compound  symmetry  system  method  bulk modulus [GPa]
Ti2VC2  R-3m  -  PET-OMat-S (machine-learned potential)  189
AuPbBi  F-43m  -  DFT (PBEsol)  68
ZrTaTi2Ge2  P4mm  -  hybrid DFT (HSE06)  159
magnesium fluorotitanate (MgTiF6)  Fm-3m  -  DFT (LDA)  95
Pb5S4Se  R-3m  -  PET-OMAD-S (machine-learned potential)  52
VTa2B2  P4/mbm  -  PET-OMAD-S (machine-learned potential)  251
Sc2GeN  P63/mmc  -  DFT (PBEsol)  131
Mg7ZnSi4  P-43m  -  SevenNet-0 (machine-learned potential)  59
CaZnCu  P4/nmm  -  DFT (PBEsol)  49
In4Al2As3Sb3  P3m1  -  DFT (PBEsol)  52
Sr3PdAs4  Immm  -  DFT (PBEsol)  54
MgMoN2  P63/mmc  at 12 GPa  PET-OMAD-S (machine-learned potential)  306
Sr4Cd  Pm-3m  -  DFT (PBEsol)  15
Ta8SiC3  P-3m1  -  DFT (PBEsol)  236
Cd6ZnS2Se5  R3m  -  DFT (PBEsol)  56
LiGeP  R3m  -  PET-OMat-S (machine-learned potential)  35